DFT results

We ran hybrid DFT (HSE06) on As2AuK5 (P63/mmc) and found that its calculated Eg is 1.06 eV.